{"formula": "Cu2Ni3Sn2", "sg": "R-3m", "xc": "MACE-MPA-0 (machine-learned potential)", "lowest optical phonon frequency at Γ (imaginary shown as negative) [cm-1]": 42.98}
{"formula": "delta-AuSn", "sg": "P63/mmc", "case": "+1% uniaxial strain along [0001]", "xc": "r2SCAN", "lowest optical phonon frequency at Γ (imaginary shown as negative) [cm-1]": 49.60}
{"formula": "Ti3Mo2Si2C7", "sg": "R3m", "xc": "PBEsol", "lowest optical phonon frequency at Γ (imaginary shown as negative) [cm-1]": 36.46}
{"formula": "rhombohedral CuYZn4", "sg": "R3m", "xc": "SG4", "lowest optical phonon frequency at Γ (imaginary shown as negative) [cm-1]": 79.05}
{"formula": "tetragonal CaIr2Zr2", "sg": "I4/mmm", "case": "(001) plane strained biaxially by +3%", "xc": "PET-OMAD-S (machine-learned potential)", "lowest optical phonon frequency at Γ (imaginary shown as negative) [cm-1]": 100.0}
{"formula": "rhombohedral perovskite KNbO3", "case": "(11-20) plane strained biaxially by +1%", "xc": "r2SCAN+D3(BJ)", "lowest optical phonon frequency at Γ (imaginary shown as negative) [cm-1]": 178.5, "orientationally averaged electronic relative permittivity ε_r,∞": 4.873, "isotropically averaged refractive index n(λ → ∞)": 2.208, "expt.": "unstrained KNbO3 (Amm2): electronic permittivity 4.5 (single crystal, at 1060 nm, square of refractive index at 1.06 um), refractive index 2.2 (single crystal, at 633 nm)"}
{"formula": "monoclinic Nb5Pt", "sg": "C2/m", "xc": "r2SCAN", "lowest optical phonon frequency at Γ (imaginary shown as negative) [cm-1]": 104.9}
{"formula": "TiRh3", "sg": "Pm-3m", "case": "+1.5% uniaxial strain along [111]", "xc": "BEEF-vdW", "lowest optical phonon frequency at Γ (imaginary shown as negative) [cm-1]": 155.9}
{"formula": "trigonal As6GaIn5", "sg": "P31m", "xc": "PET-MAD-S 1.6 (machine-learned potential)", "lowest optical phonon frequency at Γ (imaginary shown as negative) [cm-1]": 48.86, "directionally averaged lattice thermal conductivity κ_L at 300 K [W/(m K)]": 15.09, "κ_L (⊥ c, 300 K) [W/(m K)]": 15.16, "lattice thermal conductivity κ_L along c at 300 K [W/(m K)]": 14.94, "mean phonon thermal conductivity κ_ph at 300 K, excluding phonon-isotope scattering [W/(m K)]": 15.11}
{"formula": "CuIn4P4Se", "sg": "R3m", "xc": "PBEsol", "lowest optical phonon frequency at Γ (imaginary shown as negative) [cm-1]": 30.23}
{"formula": "Hf2ZrTi3N6", "sg": "C2/m", "xc": "r2SCAN", "lowest optical phonon frequency at Γ (imaginary shown as negative) [cm-1]": 78.35}
{"formula": "tetragonal BHg2LiSe4", "sg": "I-4", "case": "(001) plane strained biaxially by -1.5%", "xc": "PBEsol", "lowest optical phonon frequency at Γ (imaginary shown as negative) [cm-1]": 27.83}
{"formula": "RbBrF6", "sg": "R-3m", "case": "-1.5% biaxial strain in the (10-10) plane", "xc": "WC", "lowest optical phonon frequency at Γ (imaginary shown as negative) [cm-1]": -37.90}
{"formula": "tetragonal Br5ClCs2Pb", "sg": "I4mm", "xc": "r2SCAN", "lowest optical phonon frequency at Γ (imaginary shown as negative) [cm-1]": 26.72}
{"formula": "PtSeTe", "sg": "P-3m1", "case": "-0.75% uniaxial strain along [1-100]", "xc": "r2SCAN+D3(BJ)", "lowest optical phonon frequency at Γ (imaginary shown as negative) [cm-1]": 35.93}
{"formula": "rhombohedral GaInO4Zn", "sg": "R3m", "case": "uniaxial strain ε = +2% along [0001]", "xc": "r2SCAN", "lowest optical phonon frequency at Γ (imaginary shown as negative) [cm-1]": 89.22, "directionally averaged lattice thermal conductivity κ_L at 300 K [W/(m K)]": 22.08, "κ_L (⊥ c, 300 K) [W/(m K)]": 24.74, "lattice thermal conductivity κ_L along c at 300 K [W/(m K)]": 16.78, "mean phonon thermal conductivity κ_ph at 300 K, excluding phonon-isotope scattering [W/(m K)]": 22.55}